First-principles data

We ran DD-PBE0 on HSE06 geometries on the (Ga_{Si}–P_{Si}) defect complex in α-quartz SiO₂ (charge -1, spin 1/2, about C1 symmetry, nucleus: O with 1 P at 1.54 Å and 1 Ga at 1.83 Å, 1.54 Å from the atom with the most spin) (remark: this charge is never the stable one) and found that its isotropic hyperfine parameter a for ¹⁷O is -15.6 MHz, its electron–nuclear dipolar coupling constant T for ¹⁷O (A∥ = A_iso + 2T) is -6.36 MHz, its ¹⁷O CQ is -7.29 MHz and its atomic spin population (Voronoi partitioning) is 0.034 electrons. When the point defect Oᵢ in HfO₂ (space group Pca2₁, orthorhombic) (charge -1, spin 1/2, about C1 symmetry, nucleus: O with 3 Hf at 2.03 to 2.18 Å, 2.37 Å from the atom with the most spin) is calculated with PBEsol on HSE06 geometries (remark: this charge is never the stable one; the electron may be partly the host's own), the isotropic hyperfine parameter a for ¹⁷O is -2.96 MHz, the electron–nuclear dipolar coupling constant T for ¹⁷O (A∥ = A_iso + 2T) is -3.73 MHz, the ¹⁷O CQ is 0.97 MHz and the atomic spin population (Voronoi partitioning) is 0.022 electrons.